First-principles data

Formula; Symmetry; Case; Method; Result
tetragonal BaSe₂S; P-42₁m, #113; uniaxial [100] strain of -3%; hybrid DFT (HSE06); "calculated direct band gap 1.846 eV; energy relative to the unstrained structure 2.447 meV/atom; σ (uniaxial, tension positive) -0.942 GPa"
tetragonal Ba₃In₂O₆; I4/mmm, #139; shear strain of +3% between the [110] and [001] directions; hybrid DFT (HSE06); "calculated direct band gap 2.887 eV; energy relative to the unstrained structure 2.025 meV/atom; τ 1.252 GPa"
trigonal Ga₄Al₄TeSe₇; P3m1, #156; uniaxial [11-20] strain of -1%; HSE06+D3(BJ); "calculated direct band gap 1.832 eV; energy relative to the unstrained structure 0.725 meV/atom; σ (uniaxial, tension positive) -0.963 GPa"
trigonal MgCdZnS₃; P3m1, #156; biaxially strained by -1.2% in the (0001) plane; hybrid DFT (HSE06); calculated direct band gap 2.699 eV
trigonal ZrSn₂S₃Se₃; P3m1, #156; biaxially strained by -1% in the (0001) plane; DD-r2SCANH; calculated direct band gap 1.783 eV
monoclinic CaSe₂; C2/c, #15; -; hybrid DFT (HSE06); calculated direct band gap 1.324 eV
rhombohedral ordered Mg₀.₇₅Cd₀.₂₅O; R-3m, #166; -; M06-SX; calculated direct band gap 4.397 eV
triclinic InPOS₃; P1, #1; at the lattice parameters of GaPOS₃; hybrid DFT (HSE06); calculated direct band gap 3.876 eV